{"compound": "Ge4SeS3", "system": "sheet", "method": "optB86b-vdW", "remark": "doubtful: it includes the strain energy of another functional's geometry", "E_mix (reference: GeSe and GeS sheets of the same type) [meV per atom]": 5.769}
{"compound": "ordered GeSe0.5S0.5", "system": "two-dimensional (2D) nanosheet", "method": "HSE06", "remark": "doubtful: it includes the strain energy of another functional's geometry", "E_mix (reference: GeSe and GeS sheets of the same type) [meV per atom]": 11.99}
{"compound": "Ge4Se3S", "system": "sheet", "method": "PET-OMAD-S (machine-learned potential)", "E_mix (reference: GeSe and GeS sheets of the same type) [meV per atom]": 3.520}